Computed values

compound; system; theory; remark; result
clean Cu(111); ordered monolayer of the alkyne C10H18 (R-C≡CH → RCC* + ½ H2, R = octyl), 5.21 molecules per square nanometre, with 2 in the computational cell; r2SCAN+rVV10 on rev-vdW-DF2 geometries; "this kind of calculation missed its lab check; such changes were mostly too negative"; work function shift relative to the uncoated surface -2.04 eV
α-Al2O3 (surface orientation (0001), no adsorbates); ordered monolayer of the sulfonic acid C10H5F17O3S (R-SO3H → RSO3* + H*, R = 1H,1H,2H,2H-perfluorodecyl, H* on a surface anion), 3.41 molecules per square nanometre, with 2 in the computational cell; optB88-vdW on rev-vdW-DF2 geometries; "this kind of calculation missed its lab check; such changes were mostly too negative"; change in work function after coating, taken as the vacuum-level step with band bending neglected 0.94 eV